When a shorted capacitor of polar (Pca21) Hf0.5Zr0.5O2 (001) between Mo(110) electrodes (8 cation planes thick, ordered alloy, bcc Mo strained to fit the film, abrupt single-domain model, polarization counted from cubic fluorite, with Al in place of all the outermost cations and 1/2 O removed for each outermost cation at its top interface, at the bottom electrode) is calculated with PBEsol with a finer k-mesh on r2SCAN+rVV10 geometries (remark: the same calculation in r2SCAN+rVV10 missed its lab check; includes any change in the interface's bonding), the Δφ_Bn on switching P from pointing toward the electrode to pointing away from it is 0.10 eV. When the short-circuited TiN(111)/wz-Al0.67Sc0.33N(0001)/TiN(111) heterostructure with each electrode terminated by its Ti plane (8 cation layers thick, ordered alloy with minority cations in zigzag chains, rock-salt TiN strained to match the film, abrupt interfaces, single domain) is calculated with RPBE on r2SCAN+rVV10 geometries (remark: the same calculation in r2SCAN+rVV10 missed its lab check; the electrode is strained by up to 5.6%; includes any change in the interface's bonding), the Δφ_Bn on switching P from pointing toward the electrode to pointing away from it is -0.98 eV. We ran PBEsol with a finer k-mesh on r2SCAN+rVV10 geometries on the W/o-HfO2/W stack in short circuit ((001)-oriented Pca2_1 film, (110)-oriented metal) (6 cation layers thick, bcc W strained to match the film, single domain with abrupt interfaces, polarization relative to cubic fluorite) (remark: the same calculation in r2SCAN+rVV10 missed its lab check; the film is so thin that its interfaces distort its middle; includes any change in the interface's bonding) and found that its Δφ_Bn on switching P from pointing toward the electrode to pointing away from it is -0.24 eV. When the short-circuited Ir/PbTiO3/Ir heterostructure (tetragonal P4mm film, all layers (001)-oriented) (17 cation planes thick, ending in TiO2, fcc Ir strained to fit the film, abrupt single-domain model) is calculated with spin-polarized r2SCAN+rVV10 on geometries relaxed without spin (remark: the same calculation in r2SCAN+rVV10 missed its lab check; carriers spilled into the film in r2SCAN+rVV10, so barriers and fields reflect a pinned band edge, not the interface; includes any change in the interface's bonding), the Δφ_Bn on switching P from pointing toward the electrode to pointing away from it is 0.88 eV. We ran TASK on r2SCAN+rVV10 geometries on the short-circuited Al/KNbO3/Al heterostructure (tetragonal P4mm film, all layers (001)-oriented) (17 cation planes thick, ending in NbO2, fcc Al strained to fit the film, abrupt single-domain model) (remark: the same calculation in r2SCAN+rVV10 missed its lab check; sensitive to the k-mesh; carriers spilled into the film in r2SCAN+rVV10, so barriers and fields reflect a pinned band edge, not the interface; includes any change in the interface's bonding) and found that its Δφ_Bn on switching P from pointing toward the electrode to pointing away from it is -0.01 eV. We ran r2SCAN+rVV10 on a Pca21 Hf0.5Zr0.5O2(001) capacitor with SrO-terminated SrVO3(001) electrodes under short-circuit boundary conditions (8 cation planes thick, ordered alloy, cubic perovskite SrVO3 strained to fit the film, abrupt single-domain model, polarization counted from cubic fluorite) (remark: this method missed its lab check; the electrode is strained by up to 6.8%; sensitive to spin; includes any change in the interface's bonding) and found that its Δφ_Bn on switching P from pointing toward the electrode to pointing away from it is -0.35 eV, its n-type Schottky barrier shift for P away from the electrode relative to P toward it, rescaled to a thick ferroelectric layer is -0.31 eV and its effective screening length of the metal–ferroelectric interface is -0.025 angstrom. When a shorted TaN/HfO2/TaN ferroelectric capacitor (Pca21 film, all layers (001)-oriented) (monodomain film of 8 cation layers, rocksalt TaN electrodes strained to the film lattice, sharp interfaces, P relative to cubic fluorite) is calculated with PBEsol on r2SCAN+rVV10 geometries (remark: the same calculation in r2SCAN+rVV10 missed its lab check; the electrode is strained by up to 6.4%; an electrode reconstructed; includes any change in the interface's bonding), the Δφ_Bn on switching P from pointing toward the electrode to pointing away from it is 0.69 eV. We ran LDA on r2SCAN+rVV10 geometries on a short-circuited metal-ferroelectric-metal capacitor of P4mm BaTiO3(001) with NiO2-terminated LaNiO3(001) as the metal (17-cation-layer film, BaO termination, LaNiO3 (cubic perovskite) strained to the film lattice, abrupt monodomain model) (remark: the same calculation in r2SCAN+rVV10 missed its lab check; sensitive to spin; a band edge is near the Fermi level in r2SCAN+rVV10, so carriers may spill into the film; includes any change in the interface's bonding) and found that its Δφ_Bn on switching P from pointing toward the electrode to pointing away from it is 0.50 eV. We ran LDA on r2SCAN+rVV10 geometries on a short-circuited Cu(111)/wurtzite Al0.75Sc0.25N(0001)/Cu(111) capacitor (8-cation-layer monodomain film, zigzag-chain ordering of the minority cation, abrupt interfaces, face-centered cubic copper strained to match) (remark: the same calculation in r2SCAN+rVV10 missed its lab check; includes any change in the interface's bonding) and found that its Δφ_Bn on switching P from pointing toward the electrode to pointing away from it is -0.02 eV. When the WN/o-ZrO2/WN stack in short circuit ((001)-oriented Pca2_1 film, N-terminated (0001) electrodes) (8 cation layers thick, NiAs-type WN strained to match the film, abrupt interfaces, single domain, polarization referenced to cubic fluorite) is calculated with r2SCAN+rVV10 (remark: this method missed its lab check; the electrode is strained by up to 6.8%; an electrode reconstructed; includes any change in the interface's bonding), the Δφ_Bn on switching P from pointing toward the electrode to pointing away from it is -1.64 eV, the n-type Schottky barrier shift for P away from the electrode relative to P toward it, rescaled to a thick ferroelectric layer is -1.10 eV and the effective screening length of the metal–ferroelectric interface is -0.089 angstrom. We ran PBEsol with a finer k-mesh on r2SCAN+rVV10 geometries on the short-circuited TiN(111)/wz-Ga0.67Sc0.33N(0001)/TiN(111) heterostructure with each electrode terminated by its Ti plane (8-cation-layer film, minority cations ordered in zigzag chains, rocksalt TiN electrodes strained to the film lattice, monodomain) (remark: the same calculation in r2SCAN+rVV10 missed its lab check; an interface reacted; includes any change in the interface's bonding) and found that its Δφ_Bn on switching P from pointing toward the electrode to pointing away from it is 0.67 eV. We ran r2SCAN+rVV10 on the short-circuited Pt/BaTiO3/Pt heterostructure (tetragonal P4mm film, all layers (001)-oriented) (25 cation planes thick, ending in TiO2, fcc Pt strained to fit the film, abrupt single-domain model) (remark: this method missed its lab check; carriers spilled into the film in r2SCAN+rVV10, so barriers and fields reflect a pinned band edge, not the interface; includes any change in the interface's bonding) and found that its Δφ_Bn on switching P from pointing toward the electrode to pointing away from it is 0.60 eV, its n-type Schottky barrier shift for P away from the electrode relative to P toward it, rescaled to a thick ferroelectric layer is 0.72 eV and its effective screening length of the metal–ferroelectric interface is 0.093 angstrom. When the short-circuited NiAl(001)/wz-AlN(0001)/NiAl(001) heterostructure with each electrode terminated by its Ni plane (monodomain ferroelectric 8 cation layers thick, CsCl-type NiAl constrained to its in-plane lattice, abrupt interfaces) is calculated with r2SCAN+rVV10 (remark: this method missed its lab check; the electrode is strained by up to 6.0%; includes any change in the interface's bonding), the Δφ_Bn on switching P from pointing toward the electrode to pointing away from it is 0.60 eV, the n-type Schottky barrier shift for P away from the electrode relative to P toward it, rescaled to a thick ferroelectric layer is 0.61 eV and the effective screening length of the metal–ferroelectric interface is 0.020 angstrom. When the short-circuited Pd/PbTiO3/Pd heterostructure (tetragonal P4mm film, all layers (001)-oriented) (16 cation planes thick, ending in TiO2 below and PbO above, fcc Pd strained to fit the film, abrupt single-domain model, at the bottom electrode) is calculated with spin-polarized r2SCAN+rVV10 on geometries relaxed without spin (remark: the same calculation in r2SCAN+rVV10 missed its lab check; carriers spilled into the film in r2SCAN+rVV10, so barriers and fields reflect a pinned band edge, not the interface; includes any change in the interface's bonding), the Δφ_Bn on switching P from pointing toward the electrode to pointing away from it is 1.25 eV. We ran RPBE on r2SCAN+rVV10 geometries on the short-circuited TiC(111)/wz-AlN(0001)/TiC(111) heterostructure with each electrode terminated by its Ti plane (8-cation-layer monodomain film, abrupt interfaces, NaCl-type TiC strained to match) (remark: the same calculation in r2SCAN+rVV10 missed its lab check; includes any change in the interface's bonding) and found that its Δφ_Bn on switching P from pointing toward the electrode to pointing away from it is -0.76 eV. We ran PBEsol with a finer k-mesh on r2SCAN+rVV10 geometries on a shorted capacitor of tetragonal (P4mm) BaTiO3 (001) between Ir(001) electrodes (17 cation planes thick, ending in BaO, fcc Ir strained to fit the film, abrupt single-domain model) (remark: the same calculation in r2SCAN+rVV10 missed its lab check; carriers spilled into the film in r2SCAN+rVV10, so barriers and fields reflect a pinned band edge, not the interface; includes any change in the interface's bonding) and found that its Δφ_Bn on switching P from pointing toward the electrode to pointing away from it is -0.88 eV. We ran PBEsol on r2SCAN+rVV10 geometries on FE KNbO3 (tetragonal, P4mm, (001) orientation) between the Co-terminated faces of two CoAl(001) electrodes shorted together (t_FE = 17 cation layers, NbO2-terminated, CoAl (CsCl type) strained to the FE lattice, sharp interfaces, single domain) (remark: the same calculation in r2SCAN+rVV10 missed its lab check; sensitive to the k-mesh; carriers spilled into the film in r2SCAN+rVV10, so barriers and fields reflect a pinned band edge, not the interface; includes any change in the interface's bonding) and found that its Δφ_Bn on switching P from pointing toward the electrode to pointing away from it is 0.71 eV. When a short-circuited Pt(111)/wurtzite AlN(0001)/Pt(111) capacitor (10 cation layers thick, fcc Pt strained to match the film, abrupt interfaces, single domain) is calculated with TASK on r2SCAN+rVV10 geometries (remark: the same calculation in r2SCAN+rVV10 missed its lab check; an electrode reconstructed; includes any change in the interface's bonding), the Δφ_Bn on switching P from pointing toward the electrode to pointing away from it is -0.06 eV. We ran PBEsol with a finer k-mesh on r2SCAN+rVV10 geometries on a metal–ferroelectric–metal stack (P4mm BaTiO3 (001) film, RuO2 (110) electrodes with O termination, short-circuited) (11 cation planes thick, ending in BaO, rutile RuO2 strained to fit the film, single domain) (remark: the same calculation in r2SCAN+rVV10 missed its lab check; an interface reacted; sensitive to spin; includes any change in the interface's bonding) and found that its Δφ_Bn on switching P from pointing toward the electrode to pointing away from it is 0.07 eV. When a short-circuited Pt(111)/wurtzite Al0.67Sc0.33N(0001)/Pt(111) capacitor (8 cation planes thick, ordered alloy with zigzag chains of the rarer cation, fcc Pt strained to fit the film, abrupt single-domain model, with 1/3 N removed for each outermost cation at its top interface, at the top electrode) is calculated with LDA on r2SCAN+rVV10 geometries (remark: the same calculation in r2SCAN+rVV10 missed its lab check; a band edge may be pinned at the Fermi level; includes any change in the interface's bonding), the Δφ_Bn on switching P from pointing toward the electrode to pointing away from it is 1.24 eV. We ran PBEsol with a finer k-mesh on r2SCAN+rVV10 geometries on FE Hf0.5Zr0.5O2(001) (Pca2_1) between Si-terminated CoSi2(001) plates with no voltage across them (ordered-alloy film of 12 cation layers, fluorite-structure CoSi2 strained to the film lattice, monodomain with sharp interfaces, polarization relative to the cubic fluorite phase) (remark: the same calculation in r2SCAN+rVV10 missed its lab check; the electrode is strained by up to 5.1%; includes any change in the interface's bonding) and found that its Δφ_Bn on switching P from pointing toward the electrode to pointing away from it is 0.00 eV. When a short-circuited metal-ferroelectric-metal capacitor of P4mm PbTiO3(001) with SrO-terminated SrRuO3(001) as the metal (17 cation planes thick, ending in TiO2, cubic perovskite SrRuO3 strained to fit the film, abrupt single-domain model, with Zr in place of all the outermost cations at its top interface, at the top electrode) is calculated with TASK on r2SCAN+rVV10 geometries (remark: the same calculation in r2SCAN+rVV10 missed its lab check; sensitive to spin; a band edge is near the Fermi level in r2SCAN+rVV10, so carriers may spill into the film; carriers spilled into the film in r2SCAN+rVV10, so barriers and fields reflect a pinned band edge, not the interface; includes any change in the interface's bonding), the Δφ_Bn on switching P from pointing toward the electrode to pointing away from it is 0.80 eV. We ran TASK on r2SCAN+rVV10 geometries on FE ZrO2(001) (Pca2_1) between Si-terminated CoSi2(001) plates with no voltage across them (monodomain ferroelectric 8 cation layers thick, CoSi2 (CaF2 structure) constrained to its in-plane lattice, abrupt interfaces, polarization with respect to Fm-3m fluorite) (remark: the same calculation in r2SCAN+rVV10 missed its lab check; includes any change in the interface's bonding) and found that its Δφ_Bn on switching P from pointing toward the electrode to pointing away from it is -0.01 eV. We ran LDA on r2SCAN+rVV10 geometries on a shorted capacitor of wurtzite ZnO (0001) between Ru(0001) electrodes (8 cation planes thick, hcp Ru strained to fit the film, abrupt single-domain model) (remark: the same calculation in r2SCAN+rVV10 missed its lab check; carriers spilled into the film in r2SCAN+rVV10, so barriers and fields reflect a pinned band edge, not the interface; includes any change in the interface's bonding) and found that its Δφ_Bn on switching P from pointing toward the electrode to pointing away from it is -0.90 eV. When the Au/o-HfO2/Au stack in short circuit ((001)-oriented Pca2_1 film, (111)-oriented metal) (monodomain ferroelectric 8 cation layers thick, fcc Au strained to be commensurate with it, sharp interfaces, zero of polarization at cubic fluorite) is calculated with PBEsol with a finer k-mesh on r2SCAN+rVV10 geometries (remark: the same calculation in r2SCAN+rVV10 missed its lab check; an electrode reconstructed; includes any change in the interface's bonding), the Δφ_Bn on switching P from pointing toward the electrode to pointing away from it is 0.00 eV. We ran PBEsol with a finer k-mesh on r2SCAN+rVV10 geometries on a shorted capacitor of wurtzite Al0.67Sc0.33N (0001) between Pd(111) electrodes (8 cation planes thick, ordered alloy with zigzag chains of the rarer cation, fcc Pd strained to fit the film, abrupt single-domain model) (remark: the same calculation in r2SCAN+rVV10 missed its lab check; includes any change in the interface's bonding) and found that its Δφ_Bn on switching P from pointing toward the electrode to pointing away from it is 0.25 eV. When the Rh(111)/Pca2_1-ZrO2(111)/Rh(111) junction in short circuit (monodomain ferroelectric 6 cation layers thick, fcc Rh strained to be commensurate with it, sharp interfaces, zero of polarization at cubic fluorite) is calculated with TASK on r2SCAN+rVV10 geometries (remark: the same calculation in r2SCAN+rVV10 missed its lab check; includes any change in the interface's bonding), the Δφ_Bn on switching P from pointing toward the electrode to pointing away from it is -0.13 eV. When a shorted capacitor of wurtzite Zn0.67Mg0.33O (0001) between N-ended TaN(111) electrodes (8 cation planes thick, ordered alloy with zigzag chains of the rarer cation, rock-salt TaN strained to fit the film, abrupt single-domain model) is calculated with RPBE on r2SCAN+rVV10 geometries (remark: the same calculation in r2SCAN+rVV10 missed its lab check; an electrode reconstructed; sensitive to the k-mesh; carriers spilled into the film in r2SCAN+rVV10, so barriers and fields reflect a pinned band edge, not the interface; includes any change in the interface's bonding), the Δφ_Bn on switching P from pointing toward the electrode to pointing away from it is -0.53 eV. We ran r2SCAN+rVV10 on a shorted capacitor of wurtzite Al0.67Sc0.33N (0001) on Ti-ended TiN(111) and under Ru(0001) (8 cation planes thick, ordered alloy with zigzag chains of the rarer cation, rock-salt TiN and hcp Ru strained to fit the film, abrupt single-domain model, at the top electrode) (remark: this method missed its lab check; the bottom electrode is strained by up to 5.6%; includes any change in the interface's bonding) and found that its Δφ_Bn on switching P from pointing toward the electrode to pointing away from it is -0.01 eV, its n-type Schottky barrier shift for P away from the electrode relative to P toward it, rescaled to a thick ferroelectric layer is -0.01 eV and its effective screening length of the metal–ferroelectric interface is 0.000 angstrom. We ran PBEsol on r2SCAN+rVV10 geometries on a short-circuited Al(111)/wurtzite AlN(0001)/Al(111) capacitor (8 cation layers thick, fcc Al strained to match the film, abrupt interfaces, single domain) (remark: the same calculation in r2SCAN+rVV10 missed its lab check; an electrode reconstructed; includes any change in the interface's bonding) and found that its Δφ_Bn on switching P from pointing toward the electrode to pointing away from it is -0.07 eV. We ran RPBE on r2SCAN+rVV10 geometries on the short-circuited CoAl(001)/wz-AlN(0001)/CoAl(001) heterostructure with each electrode terminated by its Co plane (monodomain ferroelectric 8 cation layers thick, CsCl-type CoAl constrained to its in-plane lattice, abrupt interfaces) (remark: the same calculation in r2SCAN+rVV10 missed its lab check; includes any change in the interface's bonding) and found that its Δφ_Bn on switching P from pointing toward the electrode to pointing away from it is 0.52 eV. When a short-circuited Al(111)/wurtzite Al0.67Sc0.33N(0001)/Al(111) capacitor (16-cation-layer monodomain film, zigzag-chain ordering of the minority cation, abrupt interfaces, face-centered cubic aluminum strained to match) is calculated with RPBE on r2SCAN+rVV10 geometries (remark: the same calculation in r2SCAN+rVV10 missed its lab check; an electrode reconstructed; includes any change in the interface's bonding), the Δφ_Bn on switching P from pointing toward the electrode to pointing away from it is -0.18 eV.